Calculated properties

tetragonal B2PSb (P-4m2, No. 115) (+2.25% shear strain between [110] and [001]) was studied in GGA-PBEsol, where its mean NN distance equals 2.054 angstrom, its shortest Sb–neighbor distance in the first coordination shell equals 2.200 angstrom and its longest Sb–neighbour distance in the first coordination sphere equals 2.217 angstrom.

rhombohedral Cd4SSeTe2 (R3m, No. 160) (+0.5% biaxial strain in the (0001) plane) was studied in HSE (remark: without LO-TO splitting), where its highest-frequency Γ mode without LO–TO splitting equals 267 cm-1.

Within GFN1-xTB (tight binding), Sn2GeSi9 (P3m1) (-1.2% uniaxial strain along [0001]) is found to have a strain energy E_s of 1.317 meV per atom and a σ (uniaxial, tension positive) of -1.606 GPa.

RbK2ReO4 (I-4) (+1.6% biaxial strain in the (001) plane) was studied in HSE (remark: without LO-TO splitting), where its highest-frequency Γ mode without LO–TO splitting equals 876 cm-1.